Calculated properties

crystal & symmetry & system & functional & result \\
\hline
AgBa4AsI2 & P2/m, #10 & - & r2SCAN+rVV10 & net μ_spin (SOC) 1.29 μB per formula unit \\
SnCoZr & P-62m, #189 & tin-119 Mössbauer spectra & DFT-r2SCAN & isomeric shift of Sn referred to CaSnO3 or SnO2 1.51 mm/s; Mössbauer quadrupole splitting of tin 0.37 mm/s; principal component of the electric field gradient at the tin site -4.45 ×10²¹ V/m²; EFG asymmetry parameter η at the Sn site 0.10 \\
NaCs3Sb2 & C2/c, #15 & - & r2SCAN+rVV10 & principal component of the electric field gradient at the sodium site 1.28 ×10²¹ V/m²; EFG asymmetry parameter η at the Na site 0.21; abs(C_Q) for Na 3.21 MHz; highest pure quadrupole resonance frequency of sodium 1.62 MHz; principal component of the electric field gradient at the antimony site 43.8 ×10²¹ V/m²; EFG asymmetry parameter η at the Sb site 0.18 \\
MgAg8Ga2 & C2/m & - & DFT-r2SCAN & silver 4d density of states at the Fermi energy per eV per silver atom 0.040; gallium 4s density of states at the Fermi energy per eV per gallium atom 0.080; gallium 4p density of states at the Fermi energy per eV per gallium atom 0.48 \\
Y5Br8 & C2/m, #12 & - & r2SCAN+rVV10 & volume-normalized absorption cross section of a small nanosphere in water (400–700 nm) 17 μm²/μm³; volume-normalized absorption cross section of a small nanosphere in water (700–1350 nm) 4.3 μm²/μm³ \\
Hg(SeH)Br & Cm & - & r2SCAN+rVV10 & atomic volume 25 Å³ per atom \\
CuNi2Mg3 & Cmmm, #65 & - & DFT-r2SCAN & wavelength of the reflectance dip 560 nm; dip reflectivity R_dip 56 % \\
Al6Rh & Cmcm, #63 & - & DFT-r2SCAN & density 4.04 g/cm3 \\